Task: estimate the r2SCAN+rVV10 result for Cs2Hg2STe2 (C2/m, No. 12).
Answer: me* along b 0.17 m_e, electron mass in a direction 14° away from the perpendicular to the b–c plane 0.36 m_e and effective mass of electrons at an angle of 14° to the crystallographic c axis 2.9 m_e

Q: What does r2SCAN give for AsBa3O6 (Cmc21, No. 36)?
A: The average QTAIM atomic volume of Ba is 26.1 Å3, the average QTAIM atomic volume of As is 8.3 Å3 and the average QTAIM atomic volume of O is 18.5 Å3.

Task: estimate the r2SCAN result for GaIn4La5 (P4/mmm, No. 123).
Answer: n(La 5d) per atom summed over filled states 2.2, occupied La 5d band center relative to the Fermi level -1.77 eV, n(La 4f) per atom summed over filled states 0.1, occupied La 4f band center relative to the Fermi level -1.00 eV, n(In 5s) per atom summed over filled states 1.2 and occupied In 5s band center relative to the Fermi level -5.33 eV

Task: estimate the r2SCAN+U shifted to the HSE06 gap result for Y2CoGeO6 (P21/c).
Answer: refractive index at 589 nm nearly normal to the ab plane 2.00, n(589 nm) at 8° from the a axis 2.03 and principal refractive index at 589 nm (6° from b) 2.03

Task: estimate the r2SCAN result for AlNa2O6Os (Fm-3m, No. 225).
Answer: D(EF) with spin-orbit interaction 0.35 per eV per atom and cohesive energy with SOC 4.96 eV/atom

Task: estimate the r2SCAN+rVV10 result for Li2Rb2S4U (C2/m, No. 12).
Answer: shortest Li–S bond length 2.42 Å, shortest U–S bond length 2.70 Å and shortest Rb–S bond length 3.39 Å

Task: estimate the HSE06 result for Co2O3Te (C2/c, No. 15).
Answer: highest Co on-site moment magnitude within atom-centered spheres 2.47 μB

Q: What does r2SCAN give for Co2LaZn (R-3m, No. 166)?
A: The imaginary part of the dielectric constant due to interband transitions at 3 eV is 12 and the imaginary part of the dielectric constant due to interband transitions at 5 eV is 4.9.

Task: estimate the r2SCAN+rVV10 result for CHCuN7 (P212121, No. 19).
Answer: electric field gradient (EFG) Vzz at copper nuclei -13.1 ×10²¹ V/m², Cu quadrupolar asymmetry parameter ηQ 0.24, magnitude of CQ(Cu) 69.9 MHz, highest Cu NQR frequency 35.3 MHz, electric field gradient (EFG) Vzz at carbon nuclei -2.01 ×10²¹ V/m² and C quadrupolar asymmetry parameter ηQ 0.58

Q: What does r2SCAN+rVV10 give for Ba2ZnBi3 (Pmm2)?
A: The shortest Zn–Bi bond length is 2.70 Å, the minimum Bi–Bi interatomic distance is 3.20 Å and the shortest Ba–Bi bond length is 3.58 Å.

Q: What does r2SCAN give for IrPtZr2 (Amm2, No. 38)?
A: The shortest Zr–Ir bond length is 2.70 Å and the shortest Zr–Pt bond length is 2.77 Å.

Task: estimate the r2SCAN result for Co2HfSb2Zr (Pm, No. 6).
Answer: modulus of rigidity 88.6 GPa, Young's modulus (Y) 222 GPa, Poisson ratio 0.25, density 9.48 g cm⁻³, bulk modulus (K) 149 GPa and universal elastic anisotropy (AU) 0.16